First-principles data

C<sub>31</sub>H<sub>34</sub>Co<sub>3</sub>O<sub>6</sub>P<sub>3</sub> (P1) by HSE06 => computed E<sub>g</sub> 3.19 eV
C<sub>10</sub>H<sub>12</sub>N<sub>4</sub>OS (P-1) by HSE06 => computed minimum direct band gap 4.32 eV, computed band gap including spin-orbit coupling 4.32 eV